DFT results

Calculations on chromium on the manganese site (CrMn) in MnBiAsO5 in P-1, no. 2 (1 of 4 replaced) with hybrid DFT (HSE06) yield a substitution energy of 0.38 eV.
Calculations on Ga substituting for Al (next to 2 Ir and 6 Rh) in IrRh5Al6 in C2/m (1 in 18) with DFT (PBEsol) yield a substitution energy of 0.84 eV.
Calculations on selenium on the oxygen site (SeO) (site 1 of 2) in MgY2HfO6 in R3, no. 146 (1 of 24 replaced) with DFT (r2SCAN) (remark: doubtful: two programs disagree under PBEsol) yield a substitution energy of 5.45 eV.
With DFT (PBEsol), we obtain for mercury on the indium site (HgIn) in delafossite AgInO2 in R-3m, no. 166 (1 of 7 replaced) a substitution energy of 4.14 eV.
With r2SCAN-L, we obtain for aluminum on the indium site (AlIn) in Ti4AuInC2 in P-6m2, no. 187 (1 of 4 replaced) (remark: doubtful: it includes the strain energy of another functional's geometry) a substitution energy of -0.09 eV.
Calculations on Ti substituting for Sc in Sc4Zr in C2/m (1 in 24) with r2SCAN+SOC (remark: doubtful: it includes the strain energy of another functional's geometry) yield a substitution energy of 0.30 eV.
With DFT (r2SCAN), we obtain for silver on the niobium site (AgNb) in A15 Nb3Ge (1 of 24 replaced) a substitution energy of 0.80 eV.
Calculations on bromine on the sulfur site (BrS) in sulphotsumoite (Bi3Te2S) (1 of 6 replaced) with r2SCAN+SOC (remark: doubtful: it includes the strain energy of another functional's geometry) yield a substitution energy of -0.68 eV.